Computed values

We ran LDA+U on rhombohedral CoLa2SrBaTe2O12 in R3 and found that its hole eff. mass (directional harmonic avg.) is 4.850 m0 and its largest local magnetic moment (spin contribution) is 2.747 μ_B.